DFT results

r²SCAN run on Au2NiMo(110) surface (space group #99), thickness t = 3.9 Å finished: E_surf = 1.64 J m-2